Computed values

r2SCAN+rVV10 gives an acetic acid molecule adsorbed on the bare (110) surface of GaSb (associative (non-dissociative) adsorption at 0.63 nm⁻²) a sum of the net atomic Bader charges over the adsorbate of -0.04 e and an E_vac(after adsorption) − E_vac(before adsorption) of -0.47 eV. HSE06 on r2SCAN geometries gives an O atom (bonded to 2 Ga and 2 Zn; 2.73 Å from the defect) at an O vacancy (charge +2; the missing O was bonded to 3 Ga; nearest metals Ga at 2.7 Å, Ga at 2.7 Å, Ga at 3.3 Å, Zn at 3.3 Å and Ga at 3.3 Å) in amorphous Ga-Zn-O with Ga:Zn = 2:1 (remark: such values missed their lab check; a learned potential made the glass) a nuclear quadrupole coupling constant C_Q of ¹⁷O of -4.85 MHz. DFT-r2SCAN gives an O atom (bonded to 3 In and 1 Zn; 2.38 Å from the defect) at an O vacancy (charge +2; the missing O was bonded to 2 In, 1 Ga and 1 Zn; nearest metals In at 1.9 Å, Ga at 2.0 Å, In at 2.6 Å, In at 2.9 Å and Zn at 3.2 Å) in amorphous In-Ga-Zn-O (In:Ga:Zn = 3:1:2) (remark: not checked against measurements; a learned potential made the glass; includes a lasting rearrangement of the glass; without the cell's charged background, about 0.2 eV higher per unit of positive charge; with the core hole its sign may differ) an initial-state chemical shift of the O 1s binding energy from its mean in the defect-free film of 0.43 eV and an initial-state O 1s core-level shift (CLS) from the same atom's binding energy in the pristine structure of 0.47 eV. DFT-HSE06 gives a F atom occupying an O lattice site paired with a F atom occupying an O lattice site in α-aluminium oxide (charge -1, spin 1/2, about C1 symmetry, nucleus: O with 4 Al at 1.84 to 2.07 Å, 2.98 Å from the atom with the most spin) (remark: this charge is never the stable one) a principal component of A(¹⁷O) with the smallest absolute value of -62.0 MHz, an oxygen-17 hyperfine interaction tensor eigenvalue with the middle absolute value of -62.2 MHz, a ¹⁷O HFC principal value A_ii (greatest in magnitude) of -88.0 MHz and a core correction A_1c to the ¹⁷O Fermi-contact hyperfine coupling of 5.95 MHz. DFT-HSE06 predicts that an As dangling bond (backed by three Ga) with added Cl near the interface of HfO2 on GaAs(110) (1.1 Å into the GaAs from interface 2, the lower (110) face of GaAs against HfO2) (remark: one site in one model; the passivant doesn't stay bonded at the defect; the defect moves or rebonds away from this site; its depth differs with its charge; this method missed its lab check) has an isotropic 75As hyperfine parameter at the most spin-polarized atom in charge state -1 of 188.7 MHz. optB88-vdW//rev-vdW-DF2 predicts that the reaction MoCp(CO)2(NO)* → MoCp(CO)2* + NO* on Mo(321) precovered with 6.6 CO per nm² (surface cell area 1.67 nm²) (remark: the same calculation in rev-vdW-DF2 missed its lab check on clean surfaces' barriers; the saddle has no imaginary mode on a rigid slab; the layer rearranges into a higher form than its reference, and a lower one may exist; the clean surface's value is doubtful) has a ΔE_a,app (covered − clean), with gas-phase reference states of 1.44 eV. harmonic transition-state theory on optB88-vdW//rev-vdW-DF2 predicts that the reaction HCOOH* → HCO* + OH* on Ru(10-15) precovered with 1.2 dmbd per nm² (1.69 nm² cell, dmbd: 2,3-dimethylbutadiene) (remark: the same calculation in rev-vdW-DF2 missed its lab check on clean surfaces' barriers; an adsorbed state may be short-lived) has a log10 of the rate constant of the forward reaction in s⁻¹ at 200 °C of 10.0, a log10 of the rate constant of the forward reaction in s⁻¹ at 300 °C of 10.6 and a log10 of the rate constant of the forward reaction in s⁻¹ at 400 °C of 11.0. binary-encounter-Bethe (BEB) theory on G0W0 levels//ωB97X-D3(BJ) gives gaseous GeH3F (name: fluorogermane) (remark: not checked against measurements) a position of the maximum in the electron ionisation cross-section of 82 eV. r2SCAN on r2SCAN+rVV10 geometries gives a Cu atom (in C5H12CuNO; bonded to O and N, and to 2 O of the surface) of the adsorbed product of the step O-H* + Cu(dmap)2 → O-Cu(dmap)* + Hdmap (dmap = 1-dimethylamino-2-propoxo) on hydroxylated α-cristobalite SiO₂(101) (single silanols, 4.9 OH/nm²) (adsorbate coverage of 0.61 per nm²) (remark: the product may have lower forms) a Q_Bader of Cu (ground state) of 1.10 e, a Cu Bader charge (core-hole state, incl. hole charge) of 1.38 e, a local spin moment m_s(Cu) in the ground state of 0.61 μ_B, a Cu atomic spin moment (core-hole state) of 0.04 μ_B and a gain in QTAIM electron population of the adsorbate due to the core hole (exaggerates the charge transfer) of 0.31. HSE06 on r2SCAN geometries gives a Zn atom (bonded to 4 O; to 5 O without the defect; 3.95 Å from the defect) at an O vacancy holding one H (charge +1; as H on metal; the missing O was bonded to 1 Ga and 3 Zn; nearest metals Zn at 1.8 Å, Zn at 2.0 Å, Zn at 2.3 Å, Ga at 2.9 Å and Zn at 3.4 Å) in amorphous In-Ga-Zn oxide (In:Ga:Zn = 2:1:3) (remark: such values missed their lab check; a learned potential made the glass) a ⁶⁷Zn quadrupolar coupling constant C_Q of 27.2 MHz. r2SCAN+rVV10 gives the polar Pca2₁ phase of Hf₀.₅Zr₀.₅O₂ with 6.25 cat.% Ag and compensating vacancies on 4.69% of O sites (cell and ions relaxed to zero stress, single Hf₁₅Zr₁₅Ag₂O₆₁ SQS cell, single-domain state, 1 along the long axis, 3 along P measured from the fluorite phase) (remark: not checked against measurements) a piezoelectric constant e31 of 0.39 C/m2, a piezoelectric constant e32 of -1.37 C/m2, a piezoelectric constant e15 of 0.22 C/m2 and a piezoelectric constant e24 of 0.85 C/m2. DFT-r2SCAN predicts that an O atom (neighbours Ga at 1.84 Å (which has 4 O), Ga at 1.89 Å (5 O), Ga at 1.97 Å (5 O); H at 2.25 Å; 2.24 Å from the defect) at interstitial H (charge -1; as H on metal; nearest metals Ga at 1.5 Å, Ga at 2.4 Å, Ga at 3.1 Å, Ga at 3.2 Å and Ga at 3.3 Å) in a-Ga₂O₃ (remark: not checked against measurements; a learned potential made the glass; usually not the lowest form at this charge; without the cell's charged background, about 0.2 eV higher per unit of positive charge; with the core hole its sign may differ) has an initial-state chemical shift of the O 1s binding energy from its mean in the defect-free film of -0.57 eV and an initial-state O 1s core-level shift (CLS) from the same atom's binding energy in the pristine structure of -1.16 eV. DD-r2SCAN gives a N atom occupying an O lattice site paired with a vacancy on the O sublattice in m-hafnium dioxide (at O sites with 4 Hf neighbors (average 2.20 Å) and 3 Hf neighbors (average 2.08 Å), spin moment 0 μB in the +1 charge state and 1 μB in the 0 charge state) a transition level ε(1+/0) measured from the VBM of 4.48 eV and a donor ionization energy (1+/0) of 2.10 eV. HISS predicts that a •N≡Ga3 center near the interface of Si₃N₄ on GaN(11̄00) (located in GaN, interface 1 at a distance of 0.8 Å) (remark: one site in one model; the carrier is trapped on other atoms nearby; the same calculation in HSE06 failed its lab check on Si and SiC) has a disproportionation energy U_eff for 2 D^q → D^(q+1) + D^(q−1), q = 0 of 0.44 eV. LC-ωPBE-D3(BJ)/SMD//B3LYP-D4 gives the splitting of Si(OSiH₃)₂(OH)-OH (model cluster for SiO₂) at its Si–O bond by the HF₂⁻ anion together with the NH₄⁺ cation in aqueous medium (with 3 extra water molecules treated explicitly, 1 mol L⁻¹ preassembled etchant, via an associative pathway) (remark: this method missed its lab check) a reactant-complex free energy at 25 °C, referenced to the free reactants of 11.0 kJ/mol, a Gibbs free energy of the first transition state (Si-F bond formation) relative to the separated reactants at 25 °C of 53.2 kJ/mol, a Gibbs energy change from the separated reactants to the first intermediate (adduct) at 25 °C of 39.1 kJ/mol, a relative Gibbs energy of TS2 (hydrogen transfer, 25 °C, separated reactants as zero) of 58.6 kJ/mol, a Gibbs free energy of the second intermediate (adduct) relative to the separated reactants at 25 °C of 30.4 kJ/mol and a Gibbs energy of the third reaction intermediate (adduct) minus the summed Gibbs energies of the individual reactants at 25 °C of 36.2 kJ/mol. ωB97M-V//r2SCAN+rVV10 predicts that the reaction Ni* + 2 F* + SiI4(g) → Ni vacancy + NiFI(g) + SiFI3(g) at a top Ni atom (originally bonded to 5 F) on NiF₂ (110) surface (1.20 nm² surface cell) (remark: r2SCAN+rVV10 missed its lab check on which materials etch) has an energy of the overall reaction per atom removed of 4.35 eV. DFT-HSE06 gives Fe on Y's site in cubic Y2O3 [Ia-3] (charge -2, spin 3/2, on the Y site with 6 O at a mean 2.28 Å, about C1 symmetry, nucleus: Y with 6 O at 2.23 to 2.35 Å, 3.27 Å from the atom with the most spin) a local spin population from Voronoi analysis of -0.063 electrons, a l = 0 projected spin population in the atom's PAW sphere of -0.004 electrons, a p-projected spin magnetization within the atom's PAW sphere of -0.009 electrons, a d-projected spin magnetization within the atom's PAW sphere of -0.036 electrons and a f-orbital spin population in the atom's PAW sphere of -0.002 electrons. LC-ωPBE-D3(BJ)/SMD//B3LYP-D4 predicts that the aqueous cleavage of the Ge-O bond of Ge(GeH3)2(OH)-OGeH3 (a cluster model of germanium's native oxide) by acid hydrolysis with H3O⁺ (plus 3 explicit H2O, etchant conc. 1 M, proceeding associatively) (remark: this method missed its lab check) has a ΔG‡ at 25 °C (maximum rise in G from the reactants or any prior minimum) of 36.3 kJ/mol and a log10 k (Eyring, per bond, k in s⁻¹, 25 °C, 1 M etchant) of 6.4. HSE06 ΔSCF on r2SCAN+rVV10 geometries gives a C atom (in CH3O; bonded to 3 H and O) of reacted HCHO (turned into CH3O (with H from the slab, on Si)) on (100)-oriented Si₀.₅Ge₀.₅ in the 2×1 dimer reconstruction with one chemisorbed H at every dimer atom (adsorbate coverage of 0.82 per nm²) (remark: one random arrangement of the alloy; other products may be lower) a C 1s core ionization energy (relative to the vacuum level of the surface with no adsorbate, calibrated using one experimental peak) of 290.89 eV. PBEsol on r2SCAN geometries gives an extra Ir atom in phosphosilicate glass with one P to eight Si (charge +1, Fermi level at mid-gap, mean over cells' lowest sites) (remark: not checked against measurements; the glass is a bond-switching model) a solution energy with bulk iridium as the reference state of 5.37 eV and a solution energy relative to a free iridium atom of -3.00 eV. r2SCAN with a full core hole predicts that an O atom (neighbours Ga at 1.84 Å (which has 4 O), Ga at 1.84 Å (4 O), Zn at 1.96 Å (5 O)) in amorphous In-Ga-Zn-O (In:Ga:Zn = 1:4:1) (lower-energy rearrangement of defect-free quenched sample 6, with a broadening of 1 eV, photon energies calibrated to the peak measured for ZnO) (remark: not checked against measurements; a learned potential made the glass) has a cross section at the 1st of 2 maxima in the O K-edge NEXAFS spectrum of 1.35 Mb and a σ_peak (O K-edge, 2nd of 2 peaks) of 0.43 Mb. r2SCAN on HSE06 geometries predicts that a Ga atom occupying an Al lattice site paired with a Li atom occupying an Al lattice site in wurtzite aluminium nitride (charge -1, spin 1/2, about Cs symmetry, nucleus: N with 4 Al at 1.89 to 1.91 Å, 2.88 Å from the atom with the most spin, mean of 2 alike) has a ¹⁴N quadrupole coupling constant e²qQ/h of 0.18 MHz and a local spin population from Voronoi analysis of 0.045 electrons. DFT-r2SCAN gives the (211) surface of cobalt monoaluminide [No. 221] (16.1 Å thick slab, stepped cleavage, 4.88 × 7.98 Å surface cell, Co atom 0.16 Å below the topmost atom) a partial charge from Bader analysis of -1.72 e and a shortest Co-Al interatomic distance of 2.286 Å. DFT (LDA) gives layered hexagonal (held flat) Al0.75Sc0.25N with Zr on 6.25% of the cation sites and compensating vacancies on 2.08% of the cation sites (clamped to the wurtzite phase's (0001) plane at +3% biaxial strain, one quasi-random Al32Sc12Zr3N48 cell) (remark: not checked against measurements) an energy above the wurtzite film of 28.6 meV per formula unit.